{"compound": "hydroxylated h-La2O3(0001) with 10.0 OH nm⁻²", "system": "Al atom (in AlCl2; bonded to 2 Cl, and to 2 O of the surface) of the adsorbed product of the step O-H* + AlCl3 → O-AlCl2* + HCl, θ = 0.83 nm⁻²", "method": "HSE06 ΔSCF on r2SCAN+rVV10 geometries", "remark": "not checked against measurements; one of several forms of this termination; the surface is metastable, as it has a lower form; the product may have lower forms; a little less sure, as it converged slowly", "aluminum 2p3/2 core-electron binding energy shift (ΔCEBE) from Al bonded to 3 Cl in gaseous AlCl3 [eV]": -4.83}
{"compound": "H/Si(100)-(2×1) with H-Si-Si-H dimers", "system": "etch step (*Si)2(*SiH)SiH + CF3(g) → (*Si)2(*SiH)Si• + CHF3(g) (CF3• taking H), simulation cell of 1.18 nm²", "method": "transition-state theory on HSE06-D3(BJ)//r2SCAN+rVV10 with a ωB97M-V cluster correction", "remark": "r2SCAN+rVV10 missed its lab check on barriers; semilocal DFT tends to lower or remove radicals' barriers", "log10 reaction rate (s⁻¹ per free site, from gas, 1 Torr, 25 °C)": 2.6, "log10 reaction rate (s⁻¹ per free site, from gas, 1 Torr, 250 °C)": 2.7, "log10 reaction rate (s⁻¹ per free site, from gas, 1 Torr, 600 °C)": 2.9, "log10(k/s⁻¹) for barrier crossing from the adsorbed state at 25 °C": 11.0}
{"compound": "antipolar Pbca phase of HfO2 with 6.25% Sn substitution on the cation sublattice", "system": "on a (001) polar-phase template at -2% epitaxial strain, in its own energetically favored orientation, one Hf30Sn2O64 quasirandom configuration", "method": "HSE06 on r2SCAN+rVV10 geometries", "remark": "not checked against measurements", "top of the occupied states relative to that of the polar orthorhombic Pca2_1 film, anion-aligned [eV]": -0.15, "conduction-band-minimum shift from the polar Pca21 film's value, anion-aligned [eV]": -0.24}
{"compound": "adsorbate-free TiN(100)", "system": "reaction MeOH → OMe* + H* (dissociative adsorption), A = 1.16 nm² per surface cell", "method": "rev-vdW-DF2//r2SCAN+rVV10", "remark": "not checked against measurements; its electronic state is in doubt", "adsorption energy of the reactant before it reacts (negative values mean binding) [eV]": -0.73, "ΔE_rxn from the separated reactants to the product [eV]": -0.62, "ΔE_rxn from the separated reactants to the product, at the most favourable site found [eV]": -0.94}
{"compound": "a bilayer of GaSe-type Ga2SeTe (Te-Ga-Ga-Se from the bottom) on SnSe2 sliding from AbC AccA to AbC BaaB stacking", "system": "sites lettered from the bottom, anions in capitals, strained to a common lattice", "method": "optB86b-vdW", "remark": "not checked against measurements", "lattice constant a [Å]": 3.883}
{"compound": "GaF3 in the amorphous phase", "system": "ligand transfer F* + TiCl4 → Cl* + TiFCl3, which hands Cl to a top Ga atom (originally bonded to 5 F), surface area of 1.39 nm² per cell", "method": "ωB97M-V//r2SCAN+rVV10", "remark": "not checked against measurements; one site of one small amorphous model", "overall reaction energy, separated reactants to separated products [eV]": -0.64, "reaction energy to the adsorbed products, referenced to the separated reactants, excluding desorption [eV]": -1.19, "energy to desorb the gaseous product [eV]": 0.54}
{"compound": "SiO2(101) (α-cristobalite, 4.9 single silanols/nm²)", "system": "band of the Si-O stretch of O bonded to Mg and Si (the lower in wavenumber of 2 such; one mode per cell) at the reacting site before the step Mg-O-H* + HfCl4 → Mg-O-HfCl3* + HCl (earlier: MgCp2 binds at O-H and loses Cp as CpH, then H2O replaces the grafted group's Cp with OH, releasing CpH), in-plane cell area of 1.6 nm²", "method": "DFT-PBEsol", "remark": "not checked against measurements; other bonds also changed, which the equation doesn't show", "infrared band strength per cell for out-of-plane polarisation [km/mol]": 57}
{"compound": "3C-SiC", "space_group": "F-43m", "system": "B on Si's site next to B on Si's site, 3C polytype, charge -1, spin 1/2, about Cs symmetry, nucleus: B with 4 C at 1.67 to 1.79 Å, part of the defect, 1.67 Å from the atom with the most spin", "method": "DFT-HSE06", "remark": "in a test radical the isotropic part was over 25% off the all-electron value", "¹¹B Fermi contact term A_iso [MHz]": -19.7, "dipolar hyperfine coupling T of ¹¹B (A∥ = a_iso + 2T) [MHz]": 1.49}
{"compound": "sapphire (Al2O3)", "system": "Ca_Al-H_i associate, charge +1, spin 1/2, about C1 symmetry, nucleus: Al with 6 O at 1.79 to 2.03 Å, 2.01 Å from the atom with the most spin", "method": "DFT-HSE06", "aluminum-27 nuclear quadrupole coupling eQV_zz/h [MHz]": 5.07, "EFG asymmetry parameter η": 0.65, "spin-up minus spin-down electron count in the atom's Voronoi cell [electrons]": -0.007, "s-projected spin magnetization within the atom's PAW sphere [electrons]": -0.002, "PAW-sphere p spin population of the atom [electrons]": -0.003, "d-orbital spin population in the atom's PAW sphere [electrons]": -0.002}
{"compound": "atomic Si adsorbed on Si-terminated tetragonal WSi2(112) precovered with 14.5 Si per nm²", "system": "1.24 nm² cell", "method": "rev-vdW-DF2", "remark": "the search may have missed a lower arrangement of the layer", "adsorbate net charge from Bader charge analysis [e]": 0.24, "work function change upon adsorption, ΔΦ [eV]": -0.11, "maximum harmonic vibrational wavenumber of the adsorbate [1/cm]": 295}
{"compound": "AlN", "space_group": "No. 186", "system": "periodically ordered alloy containing 1 O_N per 8 N lattice sites, wurtzite structure, neutral Al8N7O cell (P1 symmetry), tensile loading along [0001] with all other stress components relaxed to zero", "method": "DFT-r2SCAN", "remark": "not checked against measurements; the cell distorts with no load, and only one orientation of that was followed; a metastable form, as the cell has a lower one with no load; earlier instabilities weren't tested", "change in ideal tensile strength relative to the pure host [%]": -14.9}
{"compound": "germanium-doped R3m InGaZnO4 with a dopant concentration of 1.4×10²¹ cm⁻³ (11.1% of the zinc sites)", "system": "Ga and Zn ordered into separate layers, periodic C_1h impurity centers in the neutral charge state, lattice vectors from r2SCAN before doping, SOC off", "method": "TASK on r2SCAN geometries", "remark": "not checked against measurements", "v_doped/v_undoped (band velocity at the Fermi surface, supercell folding corrected)": 1.06, "spectral weight retained by the unfolded band at E_F [%]": 92, "relative Ge weight in the band's Fermi-surface states [%]": 3.7, "projection of the pristine host band onto the atom the dopant replaces, at the Fermi surface [%]": 1.1}
{"compound": "interstitial H near the amorphous SiO2/β-Ga2O3(010) interface", "system": "0.6 Å deep in the amorphous SiO2 measured from interface #2, number of bonds: 1 to O for charge +1 e, 1 to Ga for charge -1 e", "method": "HISS", "remark": "one site in one model; shallow levels aren't counted", "stable charge with the Fermi level at the VBM of β-Ga2O3 [e]": 1, "favoured charge state q at E_F = E_CBM of β-Ga2O3 [e]": -1}
{"compound": "the reaction CF2C(O)CHC(CF3)O* → CF2C(O)CC(CF3)O* + H* on Al/Cu-terminated η2-CuAl(001) (axes b < c < a)", "method": "rev-vdW-DF2", "remark": "not checked against measurements", "reaction energy with each species adsorbed separately [eV]": 0.64}
{"compound": "bixbyite In2O3", "system": "Ag_In center, 6-fold O-coordinated In site, mean distance 2.18 Å, total magnetic moment 1 μB for q = +1 and 0 μB for q = 0, metastable configuration for q = 0", "method": "DFT-HSE06", "ΔQ (+1/0) [amu^½ Å]": 2.32, "max. atomic displacement, +1/0 [Å]": 0.27}
{"compound": "ordered Hf0.5Zr0.5O2", "space_group": "No. 7", "system": "C_O-La_Zr associate, polar orthorhombic phase, Hf and Zr in alternate (001) planes, charge +1, on the O site with 2 Hf at 2.13 to 2.25 Å and 2 Zr at 2.13 to 2.26 Å, atom: O with 1 C at 1.52 Å, 2 Hf at 2.16 to 2.33 Å and 2 Zr at 2.32 to 2.80 Å, 1.5 Å from the defect", "method": "PBEsol ΔSCF on r2SCAN geometries", "remark": "such values missed their lab check", "O 1s BE shift referenced to the same crystallographic site in the pristine host [eV]": 1.55, "O 1s core-level shift with respect to the site-averaged pristine bulk value [eV]": 1.78}
{"compound": "H ingress at the Si-terminated (021) face of ZrSi2", "system": "c shortest, b longest axis, 1.6 H nm⁻², surface minimum → subsurface minimum no more than 2.58 Å deep", "method": "rev-vdW-DF2", "remark": "not checked against measurements", "ZPE-uncorrected overall barrier [eV]": 0.83, "ΔZPE‡ [eV]": -0.01, "rate prefactor ν at 300 °C [s⁻¹]": 7.4e+12}
{"compound": "aqueous [Mo(C2H4NO2)(OH)3(H2O)]", "system": "distorted octahedral, triplet, ligand bound by 1 amine N and 1 carboxyl O; ligand, in any protonation state: glycinate", "method": "ωB97M-V/SMD//B3LYP-D4 with no outer waters", "net atomic charge of molybdenum from intrinsic atomic orbitals [e]": 1.67, "net IAO partial charge on the bound glycinate [e]": -0.43, "mean IAO fragment charge per hydroxido ligand [e]": -0.47, "IAO charge on the water ligand [e]": 0.17, "intrinsic atomic orbital (IAO) charge of the most positive hydrogen [e]": 0.439, "atomic spin population of molybdenum": 1.86}
{"compound": "cyclo[C(CH2)CHCHCHCH]* + * → cyclo[C(CH)CHCHCHCH]* + H* over Rh(100)", "method": "RPBE//rev-vdW-DF2", "E_a from the adsorbed reactant [eV]": 1.00, "transition-state level on the energy profile, with the gas-phase reactant as zero [eV]": -1.34}
{"compound": "clean GaP(110)", "system": "reaction Sb(CH3)3(g) → Sb(CH3)2* + CH3* (dissociative adsorption; Sb(CH3)2 goes to the P atom and CH3 to the Ga atom) at two bonded surface atoms (bare Ga and bare P), 1.25 nm² cell", "method": "r2SCAN+rVV10", "transition-state shift in the cell's outward dipole with respect to the surface before the reaction step [e Å]": 0.65, "Δμ (outward, per cell), adsorbed products minus pre-step surface [e Å]": 0.50}
{"compound": "monoclinic HfO2", "space_group": "P21/c", "system": "Ba on Hf's site next to interstitial H, net spin 1 μB at charge -2 and 0 μB at charge -3", "method": "DFT-r2SCAN", "remark": "one charge is never the lowest (negative U); such barriers missed their lab check, and real ones can be far lower", "E_b,n (classical, CC diagram, q = -2 before capture) [eV]": 0.12, "Marcus activation energy for electron capture by the defect in charge state -2 [eV]": 0.30}
{"compound": "non-crystalline In–Ga–Zn oxide with [In]:[Ga]:[Zn] = 10:1:1", "system": "Zn atom (bonded to 5 O at 2.00 to 2.07 Å), quenched, defect-free, sample ID 5", "method": "LAK on r2SCAN geometries", "remark": "such values missed their lab check; a learned potential made the glass", "nuclear quadrupole coupling constant C_Q of ⁶⁷Zn [MHz]": 14.6}
{"compound": "non-crystalline In–Ga–Zn oxide with [In]:[Ga]:[Zn] = 3:1:1", "system": "O atom (bonded to 1 In, 1 Ga and 2 Zn; to 2 In, 1 Ga and 2 Zn without the defect; 2.71 Å from the defect) at interstitial H (charge -1; as a hydroxyl; nearest metals Ga at 2.4 Å, Zn at 2.5 Å, In at 2.6 Å, In at 2.8 Å and In at 2.9 Å)", "method": "HSE06 on r2SCAN geometries", "remark": "such values missed their lab check; a learned potential made the glass; it may ionize in a larger cell; metals trap two of the electrons, and in HSE06 such forms are almost never as stable as charge +1; includes a lasting rearrangement of the glass", "C_Q(¹⁷O) [MHz]": 2.50}
{"compound": "rutile O2Sn", "system": "N_O center, total magnetic moment 0 μB for q = +5 and 1 μB for q = +4", "method": "DFT-HSE06", "remark": "it has rearranged away from the named sites; the same atoms are lower as another defect; an unsure charge correction; from an extrapolated curve; such barriers missed their lab check, and real ones can be far lower", "E_b,n (classical, CC diagram, q = +5 before capture) [eV]": 0.16}
{"compound": "the reaction H2O* → OH* + H* on Ir(211) precovered with 1.6 (EtCp) per nm²", "system": "1.82 nm² cell", "method": "harmonic transition-state theory on r2SCAN+rVV10//rev-vdW-DF2", "remark": "the same calculation in rev-vdW-DF2 missed its lab check on clean surfaces' barriers; any barrier to entering the layer is left out", "log10 of the reactive uptake coefficient at 300 °C, excluding site blocking by the layer": -0.2}
{"compound": "Sc(N(CH3)2)3 adsorbed on Al/Sc-terminated Al3Sc(111) precovered with 10.3 Sc per nm²", "system": "in-plane cell area 2.03 nm²", "method": "rev-vdW-DF2", "remark": "this method missed its lab check on clean surfaces", "E_ads (negative if bound) [eV]": -4.55, "adsorption energy difference from the bare surface (positive if weaker) [eV]": -1.79}
{"compound": "gallium zinc oxide (amorphous, 2 Ga per 1 Zn)", "system": "O atom (bonded to 2 Ga and 1 Zn; 3.58 Å from the defect) at an O vacancy (charge +2; the missing O was bonded to 2 Ga and 1 Zn; nearest metals Ga at 1.8 Å, Zn at 2.3 Å, Ga at 2.4 Å, Ga at 3.1 Å and Ga at 3.1 Å)", "method": "DFT-r2SCAN", "remark": "not checked against measurements; a learned potential made the glass; without the cell's charged background, about 0.2 eV higher per unit of positive charge; with the core hole its sign may differ", "initial-state O 1s core-level shift (CLS) from the mean O binding energy in the defect-free film [eV]": 0.20, "initial-state O 1s core-level binding energy shift relative to the same atom in the defect-free structure [eV]": -0.07}
{"compound": "AsGa", "system": "P_i center, q = -1, no scattering by free electrons or holes", "method": "PBEsol (partly with r2SCAN force constants) + T-matrix and Boltzmann transport", "remark": "the same calculation in r2SCAN missed its lab check on dopants that give free carriers; the defect's scattering is probably a little low; from a small supercell, whose images affect the defect strongly", "lattice thermal conductivity at 300 K for a defect concentration of 1 × 10¹⁷ cm⁻³ [W/mK]": 35.8, "lattice component of the thermal conductivity at 300 K with 1 × 10¹⁸ defects per cm³ [W/mK]": 34.9, "lattice thermal conductivity κ_l (300 K, 1e19 defects/cm³) [W/mK]": 29.0, "lattice thermal conductivity (LTC) with 1 × 10^20 defects/cm^3 at T = 300 K [W/mK]": 16.0, "300 K lattice thermal conductivity at a defect density of 1E21 cm-3 [W/mK]": 5.90}
{"compound": "rhombohedral LaAlO3", "space_group": "R-3c", "system": "interstitial Cr, in the lowest form on its migration path", "method": "DFT-PBEsol", "remark": "rough, as the host's stress is far from linear; a rival form or path lies close; not checked against measurements", "trace of the relaxation volume tensor for q = +2, E_F at the VBM [Å3]": 17.6, "V_rel (q = +2, E_F = CBM) [Å3]": 15.2}
{"compound": "cubic CTa", "space_group": "No. 225", "system": "isolated 2.97 nm thick (111) slab, 23 atomic planes thick, tantalum outermost on each side", "method": "DFT-r2SCAN", "geometry-optimised interlayer separation (layers 1 and 2 from the top) [Å]": 1.136, "geometry-optimised interlayer separation (layers 2 and 3 from the top) [Å]": 1.307, "geometry-optimised interlayer separation (layers 3 and 4 from the top) [Å]": 1.320}
{"compound": "monoclinic GaInO4Zn", "space_group": "No. 10", "system": "Al_Ga-O_i associate, ordered cations, spin moment of 0 μB in the +2 charge state and 1 μB in the +1 charge state", "method": "HISS", "remark": "one vibration describes it poorly; the carrier changes its orbital on the way; such barriers missed their lab check, and real ones can be far lower", "classical hole-capture energy barrier from the crossing of the configuration-coordinate curves, initial charge +1 [eV]": 1.25}
{"compound": "reaction Co(acac)3* → Co(CH3C(O)CHC(CH2)O)(acac)2* + H* on Co/Si-terminated CoSi(100) precovered with 20.5 Co per nm²", "system": "1.56 nm² cell, acac: acetylacetonate", "method": "RPBE//rev-vdW-DF2", "remark": "may include the slab's own magnetism; the reactant is unbound in this method, so this means little", "E_a from the adsorbed reactant [eV]": 0.13}